Formula	Space group	Case	Theory	Average nearest-neighbor distance around Sb (CN = 5) [Å]
LiLaCdSbAs	Pmmm	1 + 1 superlattice	r2SCAN	2.886